First-principles data

We ran r²SCAN+rVV10 on a free-standing (001) film of 6 cation layers cut from tetragonal (P42/nmc) HfO2 (indexed on a 3.6 × 3.6 × 5.2 Å cell, with 1 NH3 taken up on each face per 25 Å² cell) (remark: not checked against measurements; the film left that phase as it relaxed, and what it became depends on the search) and found that its average bond length d_avg between surface NH3 and its 1 coordinating cation is 2.34 Å and its average Bader charge on surface NH3 species coordinated to 1 metal atom is 0.06 e.